DFT results

CuAlS2 (P42/m) by SCAN => hole mass (harmonic mean over directions) 1.152 m_e [experiment: CuAlS2 (I-42d): hole mass = 1.1 m_e (single crystal, heavy holes, topmost valence band V1, from exciton translation mass 1.0-1.3, exciton reflectivity analysis)]
MgCu2TiSe4 (I-4), same cell size and shape as MgCu2TiS4 by DFT-HSE06 (remark: doubtful) => hole mass (harmonic mean over directions) 1.234 m_e